fluorinated monoclinic HfO2(001), with 7.6 bridging F per nm², O atom (in C2H5O; bonded to C, and to Hf of the surface) of reacted Si(OEt)4 (split into C6H15O3Si (on Hf and O) and C2H5O (on Hf)), coverage 0.95 per nm² / HSE06 ΔSCF on r2SCAN+rVV10 geometries (remark: its lab check passed, but had no case like this; one of several forms of this termination; the surface is metastable, as it has a lower form; other products may be lower) / core-level O 1s binding energy (from the vacuum level of the adsorbate-free surface, calibrated to one measured line): 536.41 eV / core-level O 1s binding-energy shift (relative to the substrate's own line): -0.07 eV
hydroxylated anatase TiO2(001), with 4.7 terminal OH per nm², surface O atom (bonded to Ti, and to Ti of the adsorbate; accepting an H bond from O; level with the adsorbate-free surface's top heavy atom) beside the adsorbed product of the step O-Ti(NMe2)3* + OH → O-Ti(NMe2)2(OH)* + NMe2 (earlier: Ti(NMe2)4 binds at O-H and loses NMe2 as HNMe2), coverage 0.78 per nm² / r2SCAN ΔSCF on r2SCAN+rVV10 geometries (remark: its lab check passed, but had no case like this; the real surface's full reconstruction is left out; the product may have lower forms) / core-level O 1s binding energy (from the vacuum level of the adsorbate-free surface, calibrated to one measured line): 535.62 eV / core-level O 1s binding-energy shift (relative to the substrate's own line): -0.03 eV / initial-state part of the O 1s shift (relative to the substrate's own line): -0.36 eV / final-state (screening) part of the O 1s shift (relative to the substrate's own line): 0.33 eV
hydroxylated monoclinic ZrO$_{2}$ (-111) facet with 4.5 μ-OH groups per nm², surface O atom (bonded to H and Zr, and to Al of the adsorbate; 0.2 Å above the adsorbate-free surface's top heavy atom) beside intact adsorbed AlMe2Cl, surface coverage 0.75 nm⁻² / r2SCAN ΔSCF on r2SCAN+rVV10 geometries (remark: its lab check passed, but had no case like this; partly dissociated, with a bond stretched by over 18%; a bond of the surface opens) / core-level O 1s binding energy (from the vacuum level of the adsorbate-free surface, calibrated to one measured line): 536.44 eV / core-level O 1s binding-energy shift (relative to the substrate's own line): 1.78 eV / initial-state part of the O 1s shift (relative to the substrate's own line): 0.48 eV / final-state (screening) part of the O 1s shift (relative to the substrate's own line): 1.30 eV
hydroxylated (0001) surface of wurtzite ZnO with 5.6 bridging OH groups per nm², surface O atom (bonded to H and Zn, and to In of the adsorbate; 0.4 Å above the adsorbate-free surface's top heavy atom) beside the adsorbed product of the step O-H* + O-InMe2* → (O)2InMe* + CH4 (earlier: InMe3 binds at O-H and loses Me as CH4), surface coverage 0.92 nm⁻² / PBEsol ΔSCF on r2SCAN+rVV10 geometries (remark: its lab check passed, but had no case like this; the slab has an unscreened polarization field; the slab's own field lowers the top's lines by roughly 0.2 eV against the substrate's; the product may have lower forms) / core-level O 1s binding energy (from the vacuum level of the adsorbate-free surface, calibrated to one measured line): 534.61 eV / core-level O 1s binding-energy shift (relative to the substrate's own line): 1.09 eV